Simulation summary

We ran PBE on RbNaTa₂O₆ [P4/mmm, no. 123] (cell parameters taken from KNaTa₂O₆) and found that its bulk modulus is 202 GPa.
We ran PBE on KLaHf₂O₆ [Pmm2, no. 25] and found that its formation energy is -3.43 eV per atom.
We ran PBE on Na₂KSe₃ [Amm2, no. 38] and found that its formation energy is -0.84 eV per atom.
When In₂GaAlO₆ [Cm, no. 8] (-2% biaxial strain parallel to (001)) is calculated with r²SCAN, the hole mass (harmonic mean over directions) is 2.095 m_e, the energy relative to the unstrained cell is 7.893 meV/atom and the mean in-plane stress, positive in tension is -5.198 GPa.
When AgBiO₂ [C2/c, no. 15] (cell parameters taken from NaBiO₂) is calculated with PBE, the mean distance to the nearest neighbour is 2.225 Å and the mean distance from the Ag site to its 6 nearest neighbours is 2.581 Å.
When MnFePtNi9 [P3m1] (-2.4% biaxial strain in the (0001) plane, other dimensions held) is calculated with PBEsol, the mean distance to the nearest neighbour is 2.427 Å, the shortest distance from Ni to its first shell of neighbours is 2.415 Å and the longest distance from Ni to its first shell of neighbours is 2.524 Å.
When strontium aluminum tantalate (Sr₂AlTaO₆) [P4/mmm, no. 123] (+0.5% biaxial strain parallel to (001)) is calculated with r²SCAN, the calculated smallest direct gap is 2.024 eV.
When InCuAl₂O₄ [P-6m2, no. 187] is calculated with r²SCAN (remark: doubtful: the gap is so narrow that the bands may be crossed or inverted), the calculated smallest direct gap is 0.051 eV.
We ran HSE06@PBE on NaLiP₂F₁₂ [R-3m, no. 166] and found that its calculated smallest direct gap is 9.598 eV.
When gallium arsenide (GaAs) is calculated with GFN1-xTB (tight binding), the bulk modulus is 56 GPa. Measurements on it find a bulk modulus of 76.9 GPa (extrapolated to 0 K).
When Ge₃SO₆ [Cmcm, no. 63] is calculated with PBE, the calculated smallest direct gap is 2.752 eV.
We ran GFN1-xTB (tight binding) on RuW7 [Im-3m] and found that its volume is 16.8 Å³ per atom.
We ran LDA on RuPt [P-6m2, no. 187] (+3% biaxial strain parallel to (11-20), zero out-of-plane strain) and found that its density of states within about 0.2 eV of the Fermi level is 1.557 states/eV per atom and its mean Fermi velocity is 3.308 10⁵ m/s.
We ran PBEsol on LuCrO3 [Pnma] (+3% biaxial strain in the (001) plane) (remark: not the ground state) and found that its largest spin moment on one atom is 2.333 μB and its mean in-plane stress, positive in tension is 9.902 GPa. Measurements on unstrained LuCrO3 (orthorhombic perovskite, Pnma) find an ordered moment of 2.5 μB (for Cr, neutron diffraction).
When TaMoGeSi₃ [Amm2, no. 38] is calculated with PET-OMAD-S (machine-learned potential), the volume is 14.2 Å³ per atom.
We ran WC on CoNiCu [Fmm2, no. 42] and found that its calculated band gap is 0.00 eV.